Calculated properties

[r2SCAN (our DFT code, on a learned potential's structure, mesh ang: 32)] (11-22) grain boundary in Ru with interstitial O at site 3: segregation energy per defect = -0.21 eV, boundary energy = 0.66 J/m²
[PET-MAD (a learned potential)] (10-13) GB in Ru (configuration 2) with interstitial S at site 1: segregation energy per defect = 0.18 eV, excess volume = 0.652 Å
[r2SCAN (VASP, on a learned potential's structure, mesh ang: 32)] Cu Σ11(113) GB + S (interstitial, site 1): segregation energy per defect = -0.23 eV
[r2SCAN] Σ7 (123) boundary in molybdenum with oxygen occupying interstitial position 1: segregation energy per defect = -2.59 eV, excess volume = 0.495 Å
[r2SCAN] a Σ5 twist (100) grain boundary in Mo, second form, with S in hole 2: segregation energy per defect = -2.78 eV, boundary energy = 1.68 J/m², excess volume = 0.561 Å, specific resistance = 1.354 fΩ m²
[r2SCAN (VASP, on a learned potential's structure, cutoff ev: 450, mesh ang: 32)] a Σ13(510) grain boundary in Cu, second form, with O in hole 2: segregation energy per defect = -1.00 eV, boundary energy = 0.58 J/m²
[LDA (VASP, on a learned potential's structure)] a Σ19(331) grain boundary in Ir with P in hole 1: segregation energy per defect = -2.26 eV, boundary energy = -0.61 J/m²